Zn2VO4 (Fd-3m): calculated and measured properties

### Density
| source | value | notes |
|---|---|---|
| r2SCAN | 5.513 g/cm³ | calculated |
| measured | 5200 kg/m³, or 5.2 g/cm³ | - |

### Lattice constant a
| source | value | notes |
|---|---|---|
| r2SCAN | 8.381 Å | calculated |
| measured | 8.4 Å | spinel |
| measured | 8.395 Å | spinel |